Calculated properties

reaction Ir(EtCp)(CO)2* + O* → Ir(cyclo[C(CHCH3)CHCHCHCH])(CO)2* + OH* on Ir(111) precovered with 7.4 O per nm², supercell area of 1.61 nm² by optB88-vdW//rev-vdW-DF2 (remark: the same calculation in rev-vdW-DF2 missed its lab check on clean surfaces' barriers) => activation barrier from the separately adsorbed reactants 1.14 eV
gas-phase ligand-exchange intermediate (reactants RhCl(PF₃)₂ + Al(C₂H₅)₃, products Rh(C₂H₅)(PF₃)₂ + Al(C₂H₅)₂Cl), S = 0, new bonds formed and old bonds not yet broken by ωB97X-D3(BJ) => Rh-Cl distance (bond that the reaction breaks) 2.41 Å, Rh-Cl Mayer bond order (bond that the reaction breaks) 0.55, Al-C distance (bond that the reaction breaks) 2.31 Å, Al-C Mayer bond order (bond that the reaction breaks) 0.34, Rh-C distance (bond that the reaction forms) 2.19 Å, Rh-C Mayer bond order (bond that the reaction forms) 0.62